1. CsLiSO3·2H2O(010) [#8]: r2SCAN+rVV10 surface formation energy 0.53 J/m²
2. aluminium oxide hydroxide(010) [#36]: r2SCAN+rVV10 surface formation energy 0.49 J/m² [observed: AlO(OH) (boehmite, Cmcm): mean surface energy 0.5 J/m²]
3. Ru6NiTa5(011) [#71], no spin: r2SCAN meta-GGA surface formation energy 2.65 J/m²
4. orthorhombic magnesium tin nitride(110): r2SCAN meta-GGA (remark: may be polar) surface formation energy 1.84 J/m²
5. Bi2SeS2(100) [#62]: r2SCAN+rVV10 surface formation energy 0.29 J/m²
6. SrPbTi2O6 [Amm2], (011) surface: r2SCAN+U (remark: may be polar) surface formation energy 1.35 J/m²
7. Sc6Te2Se(20-21) [#189]: r2SCAN meta-GGA surface formation energy 1.09 J/m²
8. ScLiCs2Cl6(0001) [#166]: r2SCAN meta-GGA surface formation energy 0.22 J/m²
9. Freon 116(111) [#12]: r2SCAN+D4 surface formation energy 0.07 J/m²
10. AlMg2AgSe4(110) [#31]: r2SCAN meta-GGA surface formation energy 0.38 J/m²
11. Ba8P5H(110) [#82]: r2SCAN+rVV10 surface formation energy 0.59 J/m²
12. CrTcOF5·4H2O [P21], (111) surface: r2SCAN+U+rVV10 (remark: may be polar) surface formation energy 0.71 J/m²
13. Fe13Ge2(010) [#2]: DFT (PBEsol) surface formation energy 2.33 J/m²
14. Fe2NiB [Pnma], (110) surface: r2SCAN meta-GGA surface formation energy 2.58 J/m²
15. α-SrSiO3 [C2/c], (11-1) surface: r2SCAN meta-GGA surface formation energy 0.84 J/m²
16. AlSr3O4F(101) [#140]: r2SCAN meta-GGA (remark: may be polar) surface formation energy 1.52 J/m²